Calculated properties

[HSE06] Ruddlesden-Popper Ba2ZrS4(110) slab, terminated by a half layer of S, with Ba2ZrS2 beneath, from the bulk band edges: electron affinity (EA) = 4.80 eV
[HSE06] Mn2O(BO3) (P2_1/c), (10-1) surface plane, Mn2O3B-terminated, with O beneath, from the bulk band edges: electron affinity (EA) = 3.11 eV
[r²SCAN+rVV10] Pb7SnTe8(100) slab (Fm-3m), Pb4Te4-terminated, with Pb3SnTe4 beneath, from the bulk band edges: electron affinity (EA) = 3.58 eV
[HSE06] Er3CuSnS7(11-20) slab (P6_3), terminated by a half layer of Cu2Sn2S2, with ErS2 beneath, from the bulk band edges (remark: 4f levels left out): electron affinity (EA) = 4.00 eV